When the gas-phase reaction SiCl3(CH2CH2CH3) + HOSiH2OSiH2OH → SiCl2(CH2CH2CH3)(OSiH2OSiH2OH) + HCl (second reactant: a molecular model of a pair of neighbouring silanols; surface modeled: silica) is calculated with transition-state theory with Eckart tunneling on PW6B95-D3(BJ)//ωB97X-D3(BJ) (remark: not checked against measurements; a proton relay through the neighboring OH wasn't searched, and can be far lower; part of the path wasn't followed, so the barrier may be higher), the log10 of the rate constant in cm³ molecule⁻¹ s⁻¹ (100 °C, high-pressure limit) is -24.2, the log10 of the rate constant in cm³ molecule⁻¹ s⁻¹ (200 °C, high-pressure limit) is -22.6, the log10 of the rate constant in cm³ molecule⁻¹ s⁻¹ (300 °C, high-pressure limit) is -21.6 and the log10 of the rate constant in cm³ molecule⁻¹ s⁻¹ (400 °C, high-pressure limit) is -20.8.
We ran transition-state theory with Eckart tunneling on r²SCAN-D4//ωB97X-D3(BJ) on the homogeneous gas-phase protolytic reaction between BBr3 and HCl producing BBr2Cl and HBr (remark: the same calculation in ωB97M-V missed its lab check on rates) and found that its log10 of the rate constant in cm³ molecule⁻¹ s⁻¹ (100 °C, high-pressure limit) is -22.5, its log10 of the rate constant in cm³ molecule⁻¹ s⁻¹ (200 °C, high-pressure limit) is -20.5, its log10 of the rate constant in cm³ molecule⁻¹ s⁻¹ (300 °C, high-pressure limit) is -19.1 and its log10 of the rate constant in cm³ molecule⁻¹ s⁻¹ (400 °C, high-pressure limit) is -18.1.
We ran transition-state theory with Eckart tunneling on PW6B95-D3(BJ)//ωB97X-D3(BJ) on the gas-phase ligand exchange Ni(CH2CHCH2)Cp + Al(CH3)3 → Ni(CH2CHCH2)(CH3) + Al(CH3)2Cp (remark: not checked against measurements; in ωB97M-V at 300 °C it's limited by the products' separation, so only an upper bound) and found that its log10 of the rate constant in cm³ molecule⁻¹ s⁻¹ (100 °C, high-pressure limit) is -26.5, its log10 of the rate constant in cm³ molecule⁻¹ s⁻¹ (200 °C, high-pressure limit) is -22.5, its log10 of the rate constant in cm³ molecule⁻¹ s⁻¹ (300 °C, high-pressure limit) is -20.0 and its log10 of the rate constant in cm³ molecule⁻¹ s⁻¹ (400 °C, high-pressure limit) is -18.6.
We ran transition-state theory with Eckart tunneling on PBE0-D3(BJ)//ωB97X-D3(BJ) on the gas-phase silylation MoO2Cl2 + SiH2Cl2 → MoO2(SiHCl2)Cl + HCl (remark: not checked against measurements) and found that its log10 of the rate constant in cm³ molecule⁻¹ s⁻¹ (100 °C, high-pressure limit) is -35.5, its log10 of the rate constant in cm³ molecule⁻¹ s⁻¹ (200 °C, high-pressure limit) is -31.1, its log10 of the rate constant in cm³ molecule⁻¹ s⁻¹ (300 °C, high-pressure limit) is -28.1 and its log10 of the rate constant in cm³ molecule⁻¹ s⁻¹ (400 °C, high-pressure limit) is -26.1.
When the gas-phase ligand exchange MoOF4 + AlH(CH3)2 → MoH(O)F3 + Al(CH3)2F is calculated with transition-state theory with Eckart tunneling on ωB97M-V//ωB97X-D3(BJ) (ωB97X-V for some structures) (remark: not checked against measurements; in ωB97M-V at 300 °C it's limited by collisions, so only an upper bound; overstated, as the saddle lies below the reactants), the log10 of the rate constant in cm³ molecule⁻¹ s⁻¹ (100 °C, high-pressure limit) is -9.5, the log10 of the rate constant in cm³ molecule⁻¹ s⁻¹ (200 °C, high-pressure limit) is -9.4, the log10 of the rate constant in cm³ molecule⁻¹ s⁻¹ (300 °C, high-pressure limit) is -9.4 and the log10 of the rate constant in cm³ molecule⁻¹ s⁻¹ (400 °C, high-pressure limit) is -9.4.
When the gas-phase reaction MoH2Cp2 + SiH3OH → MoH(OSiH3)Cp2 + H2 (second reactant: a molecular model of a lone silanol, in its smallest model; surface modeled: silica) is calculated with transition-state theory with Eckart tunneling on r²SCAN-D4//ωB97X-D3(BJ) (remark: not checked against measurements), the log10 of the rate constant in cm³ molecule⁻¹ s⁻¹ (100 °C, high-pressure limit) is -37.7, the log10 of the rate constant in cm³ molecule⁻¹ s⁻¹ (200 °C, high-pressure limit) is -32.8, the log10 of the rate constant in cm³ molecule⁻¹ s⁻¹ (300 °C, high-pressure limit) is -29.5 and the log10 of the rate constant in cm³ molecule⁻¹ s⁻¹ (400 °C, high-pressure limit) is -27.2.
We ran transition-state theory with Eckart tunneling on r²SCAN-D4//ωB97X-D3(BJ) on the homogeneous gas reaction GeCl4 + CH3 → GeCl3 + CH3Cl (abstraction route) and found that its log10 of the rate constant in cm³ molecule⁻¹ s⁻¹ (100 °C, high-pressure limit) is -19.7, its log10 of the rate constant in cm³ molecule⁻¹ s⁻¹ (200 °C, high-pressure limit) is -18.2, its log10 of the rate constant in cm³ molecule⁻¹ s⁻¹ (300 °C, high-pressure limit) is -17.2 and its log10 of the rate constant in cm³ molecule⁻¹ s⁻¹ (400 °C, high-pressure limit) is -16.5.
When the gas-phase oxidative addition Ir(C2H4)Cp + NH3 → IrH(C2H4)(NH2)Cp is calculated with transition-state theory with Eckart tunneling on ωB97M-V//ωB97X-D3(BJ) (remark: this method missed its lab check on rates; overstated, as the saddle lies below the reactants; may be far slower at low pressure), the log10 of the rate constant in cm³ molecule⁻¹ s⁻¹ (100 °C, high-pressure limit) is -13.6, the log10 of the rate constant in cm³ molecule⁻¹ s⁻¹ (200 °C, high-pressure limit) is -13.6, the log10 of the rate constant in cm³ molecule⁻¹ s⁻¹ (300 °C, high-pressure limit) is -13.5 and the log10 of the rate constant in cm³ molecule⁻¹ s⁻¹ (400 °C, high-pressure limit) is -13.5.
When the homogeneous gas-phase protolytic reaction between Al(CH3)2Cl and HI producing Al(CH3)ClI and CH4 is calculated with transition-state theory with Eckart tunneling on PW6B95-D3(BJ)//ωB97X-D3(BJ) (remark: the same calculation in ωB97M-V missed its lab check on rates), the log10 of the rate constant in cm³ molecule⁻¹ s⁻¹ (100 °C, high-pressure limit) is -15.0, the log10 of the rate constant in cm³ molecule⁻¹ s⁻¹ (200 °C, high-pressure limit) is -14.6, the log10 of the rate constant in cm³ molecule⁻¹ s⁻¹ (300 °C, high-pressure limit) is -14.3 and the log10 of the rate constant in cm³ molecule⁻¹ s⁻¹ (400 °C, high-pressure limit) is -14.1.
When the gas-phase reaction HfI4 + Si(OH)2(OSiH3)2 → Hf(OSi(OH)(OSiH3)2)I3 + HI (second reactant: a molecular model of a geminal silanol; surface modeled: silica) is calculated with transition-state theory with Eckart tunneling on r²SCAN-D4//ωB97X-D3(BJ) (remark: not checked against measurements; another of the model's groups binds in the highest saddle, which may lie too low; overstated, as the saddle lies below the reactants), the log10 of the rate constant in cm³ molecule⁻¹ s⁻¹ (100 °C, high-pressure limit) is -15.7, the log10 of the rate constant in cm³ molecule⁻¹ s⁻¹ (200 °C, high-pressure limit) is -16.0, the log10 of the rate constant in cm³ molecule⁻¹ s⁻¹ (300 °C, high-pressure limit) is -16.2 and the log10 of the rate constant in cm³ molecule⁻¹ s⁻¹ (400 °C, high-pressure limit) is -16.2.
We ran transition-state theory with Eckart tunneling on CCSD(T)//ωB97X-D3(BJ) on the gas-phase silylation InCl3 + SiH2Cl2 → In(SiHCl2)Cl2 + HCl (remark: not checked against measurements; its basis overbinds saddles with such heavy atoms, so the barrier is probably too low) and found that its log10 of the rate constant in cm³ molecule⁻¹ s⁻¹ (100 °C, high-pressure limit) is -35.6, its log10 of the rate constant in cm³ molecule⁻¹ s⁻¹ (200 °C, high-pressure limit) is -31.2, its log10 of the rate constant in cm³ molecule⁻¹ s⁻¹ (300 °C, high-pressure limit) is -28.2 and its log10 of the rate constant in cm³ molecule⁻¹ s⁻¹ (400 °C, high-pressure limit) is -26.1.
When the vapor-phase reaction of Ni(acac)2 with AlH3 to form NiH(acac) and AlH2(acac) (acac: acetylacetonate) is calculated with transition-state theory with Eckart tunneling on r²SCAN-D4//ωB97X-D3(BJ) (remark: not checked against measurements; in ωB97M-V at 300 °C it's limited by collisions, so only an upper bound; a ground state's spin is unsure; overstated, as the saddle lies below the reactants), the log10 of the rate constant in cm³ molecule⁻¹ s⁻¹ (100 °C, high-pressure limit) is -9.4, the log10 of the rate constant in cm³ molecule⁻¹ s⁻¹ (200 °C, high-pressure limit) is -9.3, the log10 of the rate constant in cm³ molecule⁻¹ s⁻¹ (300 °C, high-pressure limit) is -9.3 and the log10 of the rate constant in cm³ molecule⁻¹ s⁻¹ (400 °C, high-pressure limit) is -9.2.
We ran transition-state theory with Eckart tunneling on r²SCAN-D4//ωB97X-D3(BJ) on the formation of W(SiH2ClO)Cl5 from WOCl4 and SiH2Cl2 via gas-phase addition (remark: not checked against measurements; may be far slower at low pressure) and found that its log10 of the rate constant in cm³ molecule⁻¹ s⁻¹ (100 °C, high-pressure limit) is -26.4, its log10 of the rate constant in cm³ molecule⁻¹ s⁻¹ (200 °C, high-pressure limit) is -24.0, its log10 of the rate constant in cm³ molecule⁻¹ s⁻¹ (300 °C, high-pressure limit) is -22.4 and its log10 of the rate constant in cm³ molecule⁻¹ s⁻¹ (400 °C, high-pressure limit) is -21.3.
We ran transition-state theory with Eckart tunneling on PBE0-D3(BJ)//ωB97X-D3(BJ) on the gas-phase protolysis WF6 + HI → WF5I + HF (remark: the same calculation in ωB97M-V missed its lab check on rates; part of the path wasn't followed, so the barrier may be higher) and found that its log10 of the rate constant in cm³ molecule⁻¹ s⁻¹ (100 °C, high-pressure limit) is -29.2, its log10 of the rate constant in cm³ molecule⁻¹ s⁻¹ (200 °C, high-pressure limit) is -25.7, its log10 of the rate constant in cm³ molecule⁻¹ s⁻¹ (300 °C, high-pressure limit) is -23.4 and its log10 of the rate constant in cm³ molecule⁻¹ s⁻¹ (400 °C, high-pressure limit) is -21.7.
We ran transition-state theory with Eckart tunneling on ωB97M-V//ωB97X-D3(BJ) on the homogeneous gas-phase protolytic reaction between WCl6 and HCOOH producing W(HCOO)Cl5 and HCl (remark: this method missed its lab check on rates; part of the path wasn't followed, so the barrier may be higher) and found that its log10 of the rate constant in cm³ molecule⁻¹ s⁻¹ (100 °C, high-pressure limit) is -26.1, its log10 of the rate constant in cm³ molecule⁻¹ s⁻¹ (200 °C, high-pressure limit) is -23.6, its log10 of the rate constant in cm³ molecule⁻¹ s⁻¹ (300 °C, high-pressure limit) is -21.9 and its log10 of the rate constant in cm³ molecule⁻¹ s⁻¹ (400 °C, high-pressure limit) is -20.7.
When the gas-phase abstraction Pt(CH3)3Cp + H → Pt(CH2)(CH3)2Cp + H2 is calculated with transition-state theory with Eckart tunneling on PW6B95-D3(BJ)//ωB97X-D3(BJ) (remark: not checked against measurements), the log10 of the rate constant in cm³ molecule⁻¹ s⁻¹ (100 °C, high-pressure limit) is -14.1, the log10 of the rate constant in cm³ molecule⁻¹ s⁻¹ (200 °C, high-pressure limit) is -13.5, the log10 of the rate constant in cm³ molecule⁻¹ s⁻¹ (300 °C, high-pressure limit) is -13.1 and the log10 of the rate constant in cm³ molecule⁻¹ s⁻¹ (400 °C, high-pressure limit) is -12.8.
We ran transition-state theory with Eckart tunneling on PW6B95-D3(BJ)//ωB97X-D3(BJ) on the gas-phase reaction HfCp2Cl2 + SiF(OH)(OSiH3)2 → Hf(OSiF(OSiH3)2)Cp2Cl + HCl (second reactant: a molecular model of a silanol beside a fluoride; surface modeled: silica) (remark: not checked against measurements; overstated, as the saddle lies below the reactants) and found that its log10 of the rate constant in cm³ molecule⁻¹ s⁻¹ (100 °C, high-pressure limit) is -17.7, its log10 of the rate constant in cm³ molecule⁻¹ s⁻¹ (200 °C, high-pressure limit) is -17.8, its log10 of the rate constant in cm³ molecule⁻¹ s⁻¹ (300 °C, high-pressure limit) is -17.8 and its log10 of the rate constant in cm³ molecule⁻¹ s⁻¹ (400 °C, high-pressure limit) is -17.8.
When the gas-phase ligand-exchange reaction IrH(CO)4 + Al(CH3)3 → Ir(CH3)(CO)4 + AlH(CH3)2 is calculated with transition-state theory with Eckart tunneling on PBE0-D3(BJ)//ωB97X-D3(BJ) (remark: not checked against measurements), the log10 of the rate constant in cm³ molecule⁻¹ s⁻¹ (100 °C, high-pressure limit) is -39.9, the log10 of the rate constant in cm³ molecule⁻¹ s⁻¹ (200 °C, high-pressure limit) is -34.6, the log10 of the rate constant in cm³ molecule⁻¹ s⁻¹ (300 °C, high-pressure limit) is -31.1 and the log10 of the rate constant in cm³ molecule⁻¹ s⁻¹ (400 °C, high-pressure limit) is -28.6.
When the gas-phase formation of Ir(C2H5)(acac)I(CO)2 from Ir(acac)(CO)2 and CH3CH2I via oxidative addition (acac: acetylacetonate) is calculated with transition-state theory with Eckart tunneling on r²SCAN-D4//ωB97X-D3(BJ) (remark: the same calculation in ωB97M-V missed its lab check on rates; may be far slower at low pressure; backside and radical paths weren't searched), the log10 of the rate constant in cm³ molecule⁻¹ s⁻¹ (100 °C, high-pressure limit) is -36.2, the log10 of the rate constant in cm³ molecule⁻¹ s⁻¹ (200 °C, high-pressure limit) is -31.7, the log10 of the rate constant in cm³ molecule⁻¹ s⁻¹ (300 °C, high-pressure limit) is -28.8 and the log10 of the rate constant in cm³ molecule⁻¹ s⁻¹ (400 °C, high-pressure limit) is -26.7.
We ran transition-state theory with Eckart tunneling on CCSD(T)//ωB97X-D3(BJ) on the gas-phase ligand-exchange reaction WOF4 + AlH3 → WH(O)F3 + AlH2F (remark: not checked against measurements; in ωB97M-V at 300 °C it's limited by collisions, so only an upper bound; overstated, as the saddle lies below the reactants; its basis overbinds saddles with such heavy atoms, so the barrier is probably too low) and found that its log10 of the rate constant in cm³ molecule⁻¹ s⁻¹ (100 °C, high-pressure limit) is -9.4, its log10 of the rate constant in cm³ molecule⁻¹ s⁻¹ (200 °C, high-pressure limit) is -9.3, its log10 of the rate constant in cm³ molecule⁻¹ s⁻¹ (300 °C, high-pressure limit) is -9.3 and its log10 of the rate constant in cm³ molecule⁻¹ s⁻¹ (400 °C, high-pressure limit) is -9.2.
When the gas-phase reaction WCl5 + cyclo[NHSiH2NHSiH2] → W(cyclo[NSiH2NHSiH2])Cl4 + HCl (second reactant: a molecular model of a silazane ring of two Si; surface modeled: silicon nitride) is calculated with transition-state theory with Eckart tunneling on PW6B95-D3(BJ)//ωB97X-D3(BJ) (remark: not checked against measurements; a structure keeps a stray imaginary mode; overstated, as the saddle lies below the reactants; strong spin-orbit coupling is left out), the log10 of the rate constant in cm³ molecule⁻¹ s⁻¹ (100 °C, high-pressure limit) is -13.4, the log10 of the rate constant in cm³ molecule⁻¹ s⁻¹ (200 °C, high-pressure limit) is -13.7, the log10 of the rate constant in cm³ molecule⁻¹ s⁻¹ (300 °C, high-pressure limit) is -13.9 and the log10 of the rate constant in cm³ molecule⁻¹ s⁻¹ (400 °C, high-pressure limit) is -14.0.
We ran transition-state theory with Eckart tunneling on r²SCAN-D4//ωB97X-D3(BJ) on the gas-phase reaction SiCl3(CH2CH2CH3) + cyclo[OSiH2OSiH2OSiH2] → SiCl2(CH2CH2CH3)(OSiH2OSiH2OSiH2Cl) (second reactant: a molecular model of a siloxane ring of three Si; surface modeled: silica) (remark: not checked against measurements; part of the path wasn't followed, so the barrier may be higher) and found that its log10 of the rate constant in cm³ molecule⁻¹ s⁻¹ (100 °C, high-pressure limit) is -32.9, its log10 of the rate constant in cm³ molecule⁻¹ s⁻¹ (200 °C, high-pressure limit) is -29.2, its log10 of the rate constant in cm³ molecule⁻¹ s⁻¹ (300 °C, high-pressure limit) is -26.8 and its log10 of the rate constant in cm³ molecule⁻¹ s⁻¹ (400 °C, high-pressure limit) is -25.0.
We ran transition-state theory with Eckart tunneling on PW6B95-D3(BJ)//ωB97X-D3(BJ) on the gas-phase ligand-exchange reaction TiF4 + SiCl4 → TiClF3 + SiCl3F (remark: not checked against measurements) and found that its log10 of the rate constant in cm³ molecule⁻¹ s⁻¹ (100 °C, high-pressure limit) is -24.7, its log10 of the rate constant in cm³ molecule⁻¹ s⁻¹ (200 °C, high-pressure limit) is -22.4, its log10 of the rate constant in cm³ molecule⁻¹ s⁻¹ (300 °C, high-pressure limit) is -21.0 and its log10 of the rate constant in cm³ molecule⁻¹ s⁻¹ (400 °C, high-pressure limit) is -19.9.
When the gas-phase reaction Ru(EtCp)(dmpd) + SiH(NH2)3 → RuH(dmpd) + Si(NH2)3(cyclo[C(CH2CH3)CHCHCHCH]) (second reactant: a molecular model of a hydride on nitride; surface modeled: silicon nitride; dmpd: 2,4-dimethylpentadienyl) is calculated with transition-state theory with Eckart tunneling on r²SCAN-D4//ωB97X-D3(BJ) (remark: not checked against measurements; in ωB97M-V at 300 °C it's limited by the products' separation, so only an upper bound; another of the model's groups binds in the highest saddle, which may lie too low), the log10 of the rate constant in cm³ molecule⁻¹ s⁻¹ (100 °C, high-pressure limit) is -47.7, the log10 of the rate constant in cm³ molecule⁻¹ s⁻¹ (200 °C, high-pressure limit) is -39.2, the log10 of the rate constant in cm³ molecule⁻¹ s⁻¹ (300 °C, high-pressure limit) is -33.7 and the log10 of the rate constant in cm³ molecule⁻¹ s⁻¹ (400 °C, high-pressure limit) is -30.2.
We ran transition-state theory with Eckart tunneling on r²SCAN-D4//ωB97X-D3(BJ) on the homogeneous gas reaction SiHCl3 + H → SiHCl2 + HCl (abstraction by H) and found that its log10 of the rate constant in cm³ molecule⁻¹ s⁻¹ (100 °C, high-pressure limit) is -17.8, its log10 of the rate constant in cm³ molecule⁻¹ s⁻¹ (200 °C, high-pressure limit) is -16.3, its log10 of the rate constant in cm³ molecule⁻¹ s⁻¹ (300 °C, high-pressure limit) is -15.2 and its log10 of the rate constant in cm³ molecule⁻¹ s⁻¹ (400 °C, high-pressure limit) is -14.5.
We ran transition-state theory with Eckart tunneling on PBE0-D3(BJ)//ωB97X-D3(BJ) on the insertion TiBr4(g) + SiCl2(g) → Ti(SiBrCl2)Br3(g) (remark: the same calculation in ωB97M-V missed its lab check on rates; part of the path wasn't followed, so the barrier may be higher; may be far slower at low pressure) and found that its log10 of the rate constant in cm³ molecule⁻¹ s⁻¹ (100 °C, high-pressure limit) is -16.3, its log10 of the rate constant in cm³ molecule⁻¹ s⁻¹ (200 °C, high-pressure limit) is -15.9, its log10 of the rate constant in cm³ molecule⁻¹ s⁻¹ (300 °C, high-pressure limit) is -15.6 and its log10 of the rate constant in cm³ molecule⁻¹ s⁻¹ (400 °C, high-pressure limit) is -15.4.
When the gas-phase ligand exchange MoO2Cl2 + AlH3 → MoH(O)2Cl + AlH2Cl is calculated with transition-state theory with Eckart tunneling on r²SCAN-D4//ωB97X-D3(BJ) (remark: not checked against measurements; in ωB97M-V at 300 °C it's limited by collisions, so only an upper bound; overstated, as the saddle lies below the reactants), the log10 of the rate constant in cm³ molecule⁻¹ s⁻¹ (100 °C, high-pressure limit) is -9.4, the log10 of the rate constant in cm³ molecule⁻¹ s⁻¹ (200 °C, high-pressure limit) is -9.4, the log10 of the rate constant in cm³ molecule⁻¹ s⁻¹ (300 °C, high-pressure limit) is -9.5 and the log10 of the rate constant in cm³ molecule⁻¹ s⁻¹ (400 °C, high-pressure limit) is -9.9.
We ran transition-state theory with Eckart tunneling on ωB97M-V//ωB97X-D3(BJ) on the gas-phase ligand exchange Si(OCH3)4 + AlH3 → SiH(OCH3)3 + AlH2(CH3O) (remark: not checked against measurements; overstated, as the saddle lies below the reactants) and found that its log10 of the rate constant in cm³ molecule⁻¹ s⁻¹ (100 °C, high-pressure limit) is -10.6, its log10 of the rate constant in cm³ molecule⁻¹ s⁻¹ (200 °C, high-pressure limit) is -11.2, its log10 of the rate constant in cm³ molecule⁻¹ s⁻¹ (300 °C, high-pressure limit) is -11.6 and its log10 of the rate constant in cm³ molecule⁻¹ s⁻¹ (400 °C, high-pressure limit) is -11.8.
When the gas-phase oxidative addition MoCp(CO)(NO) + CH4 → MoH(CH3)Cp(CO)(NO) is calculated with transition-state theory with Eckart tunneling on ωB97M-V//ωB97X-D3(BJ) (ωB97X-V for some structures) (remark: this method missed its lab check on rates; may be far slower at low pressure), the log10 of the rate constant in cm³ molecule⁻¹ s⁻¹ (100 °C, high-pressure limit) is -13.7, the log10 of the rate constant in cm³ molecule⁻¹ s⁻¹ (200 °C, high-pressure limit) is -13.5, the log10 of the rate constant in cm³ molecule⁻¹ s⁻¹ (300 °C, high-pressure limit) is -13.4 and the log10 of the rate constant in cm³ molecule⁻¹ s⁻¹ (400 °C, high-pressure limit) is -13.3.
We ran transition-state theory with Eckart tunneling on r²SCAN-D4//ωB97X-D3(BJ) on the gas-phase reaction Ti(N(CH3)2)4 + Si(OH)(NH2)3 → Ti(OSi(NH2)3)(N(CH3)2)3 + HN(CH3)2 (second reactant: a molecular model of a silanol on nitride; surface modeled: silicon nitride) (remark: not checked against measurements; overstated, as the saddle lies below the reactants) and found that its log10 of the rate constant in cm³ molecule⁻¹ s⁻¹ (100 °C, high-pressure limit) is -13.9, its log10 of the rate constant in cm³ molecule⁻¹ s⁻¹ (200 °C, high-pressure limit) is -14.6, its log10 of the rate constant in cm³ molecule⁻¹ s⁻¹ (300 °C, high-pressure limit) is -15.0 and its log10 of the rate constant in cm³ molecule⁻¹ s⁻¹ (400 °C, high-pressure limit) is -15.2.
When the gas-phase ligand exchange Si(CH3)3(N(CH3)2) + AlCl3 → SiCl(CH3)3 + Al(N(CH3)2)Cl2 is calculated with transition-state theory with Eckart tunneling on PW6B95-D3(BJ)//ωB97X-D3(BJ) (remark: not checked against measurements; overstated, as the saddle lies below the reactants; the pair may be trapped as a complex), the log10 of the rate constant in cm³ molecule⁻¹ s⁻¹ (100 °C, high-pressure limit) is -14.5, the log10 of the rate constant in cm³ molecule⁻¹ s⁻¹ (200 °C, high-pressure limit) is -14.9, the log10 of the rate constant in cm³ molecule⁻¹ s⁻¹ (300 °C, high-pressure limit) is -15.2 and the log10 of the rate constant in cm³ molecule⁻¹ s⁻¹ (400 °C, high-pressure limit) is -15.3.
We ran transition-state theory with Eckart tunneling on CCSD(T)//ωB97X-D3(BJ) on the oxidative addition Ru(CO)3(g) + CH4(g) → RuH(CH3)(CO)3(g) (remark: the same calculation in ωB97M-V missed its lab check on rates; part of the path wasn't followed, so the barrier may be higher; overstated, as the saddle lies below the reactants; may be far slower at low pressure; its basis overbinds saddles with such heavy atoms, so the barrier is probably too low) and found that its log10 of the rate constant in cm³ molecule⁻¹ s⁻¹ (100 °C, high-pressure limit) is -12.4, its log10 of the rate constant in cm³ molecule⁻¹ s⁻¹ (200 °C, high-pressure limit) is -12.6, its log10 of the rate constant in cm³ molecule⁻¹ s⁻¹ (300 °C, high-pressure limit) is -12.6 and its log10 of the rate constant in cm³ molecule⁻¹ s⁻¹ (400 °C, high-pressure limit) is -12.6.